Computed values

[r2SCAN molecular dynamics] AlN (P63mc), recoiling Al atom, wurtzite structure, bonded to 4 N, 192-atom cell at 0 K, kicked about 3° off [10-10], 59° from pointing at a bonded neighbour, on a line that passes 0.5 Å from the N atom 3.6 Å ahead, one trajectory after a recoil of 97.2 eV: time of maximum potential energy = 61.8 fs, PKA displacement magnitude Δr at maximum E_pot = 4.67 Å, shortest Al-Al interatomic distance in the supercell during the trajectory = 1.59 Å, shortest Al-N interatomic distance in the supercell during the trajectory = 1.10 Å, shortest N-N interatomic distance in the supercell during the trajectory = 1.10 Å
[r2SCAN molecular dynamics] diantimony tritelluride, recoiling Te atom, tetradymite, 140-atom cell, T = 0 K, lattice relaxed with r2SCAN+rVV10, knock-on atom with 3 Sb neighbours, direction about 3° from pointing straight at one of them, 3° from pointing straight at a bonded neighbour, 53° to the c axis, 0.2 Å miss distance from the Sb atom 3.0 Å ahead, one MD trajectory, recoil energy 35.7 eV: time of maximum potential energy = 97.3 fs, PKA displacement magnitude Δr at maximum E_pot = 1.39 Å, shortest Sb-Sb interatomic distance in the supercell during the trajectory = 2.65 Å, shortest Sb-Te interatomic distance in the supercell during the trajectory = 1.76 Å, shortest Te-Te interatomic distance in the supercell during the trajectory = 2.04 Å
[r2SCAN molecular dynamics] indium monophosphide (F-43m, cubic), recoiling P atom, primary knock-on atom with 4 bonds to In, initial kinetic energy 10.9 eV, directed along [0.75 0.4 1], 54° from head-on with a bonded neighbor, aimed 1.4 Å wide of the P atom 3.9 Å ahead, one 144-atom simulation at 0 K (remark: may be off, as a trajectory didn't conserve energy well): time of maximum potential energy = 102.1 fs, PKA displacement magnitude Δr at maximum E_pot = 4.41 Å, shortest In-In interatomic distance in the supercell during the trajectory = 2.62 Å, shortest In-P interatomic distance in the supercell during the trajectory = 2.16 Å, shortest P-P interatomic distance in the supercell during the trajectory = 1.91 Å
[r2SCAN molecular dynamics] gallium(III) antimonide (F-43m, cubic), recoiling Ga atom, PKA coordinated by 4 Sb, 144-atom supercell, 0 K, recoil direction [-1 0.15 0.55], 46° from the direction to a bonded neighbor, impact parameter 1.2 Å with the Sb atom 4.9 Å ahead, single trajectory, PKA energy 24.8 eV: time of maximum potential energy = 246.4 fs, PKA displacement magnitude Δr at maximum E_pot = 3.12 Å, shortest Ga-Ga interatomic distance in the supercell during the trajectory = 2.12 Å, shortest Ga-Sb interatomic distance in the supercell during the trajectory = 1.74 Å, shortest Sb-Sb interatomic distance in the supercell during the trajectory = 2.47 Å